DFT results

Calculations on Cu2SiSe2S in Cmc21 with HSE yield an average bond length from Se to its 4 closest atoms of 2.389 Å.
With r²SCAN, we obtain for monoclinic Cd4Se2STe in Cm an average bond length from Se to its 4 closest atoms of 2.670 Å and an average bond length from S to its 4 closest atoms of 2.591 Å.
Calculations on monoclinic CaBiSe2Br in C2/m with r²SCAN yield an average bond length from Se to its 4 closest atoms of 2.918 Å.
With GGA-PBEsol, we obtain for monoclinic HgZn4SeS3Te in Pm an average bond length from Se to its 4 closest atoms of 2.449 Å and an average bond length from S to its 4 closest atoms of 2.378 Å.
With r²SCAN, we obtain for monoclinic Cu2HgSnSeS3 in Cm an average bond length from Se to its 4 closest atoms of 2.529 Å and an average bond length from S to its 4 closest atoms of 2.410 Å.
With r²SCAN, we obtain for Cd2Hg8Se3STe6 in Pm an average bond length from Se to its 4 closest atoms of 2.721 Å and an average bond length from S to its 4 closest atoms of 2.645 Å.
With r²SCAN, we obtain for monoclinic V3Se3S in Cm an average bond length from Se to its 4 closest atoms of 2.598 Å and an average bond length from S to its 4 closest atoms of 2.419 Å.
With r²SCAN, we obtain for Sn2BiSbSeS4 in Cm an average bond length from Se to its 4 closest atoms of 2.919 Å and an average bond length from S to its 4 closest atoms of 2.824 Å.
With r²SCAN, we obtain for orthorhombic Ag2Ga2TeSe3 in Fmm2 an average bond length from Se to its 4 closest atoms of 2.545 Å.
Calculations on monoclinic Hg3Zn3SeS3Te2 in Cm with HSE yield an average bond length from Se to its 4 closest atoms of 2.625 Å and an average bond length from S to its 4 closest atoms of 2.512 Å.
Calculations on monoclinic Ag10Te4SeS in C2 with r²SCAN yield an average bond length from Se to its 4 closest atoms of 2.575 Å and an average bond length from S to its 4 closest atoms of 2.460 Å.
Calculations on monoclinic AgInSe2O8 in C2/m with r²SCAN yield an average bond length from Se to its 4 closest atoms of 1.658 Å.
With r²SCAN, we obtain for AgHg2GaSeS3 in Cm an average bond length from Se to its 4 closest atoms of 2.603 Å and an average bond length from S to its 4 closest atoms of 2.501 Å.
Calculations on Cd3Zn3S2TeSe3 in Pm with r²SCAN yield an average bond length from Se to its 4 closest atoms of 2.577 Å and an average bond length from Te to its 4 closest atoms of 2.687 Å.
With r²SCAN, we obtain for triclinic Ag4In4TeSe7 in P1 an average bond length from Se to its 4 closest atoms of 2.653 Å.
With GGA-PBEsol, we obtain for monoclinic Hg4SeS3 in Cm an average bond length from Se to its 4 closest atoms of 2.635 Å and an average bond length from S to its 4 closest atoms of 2.553 Å.
With r²SCAN, we obtain for triclinic Cu4Cd2Si2Te7Se in P1 an average bond length from Se to its 4 closest atoms of 2.503 Å.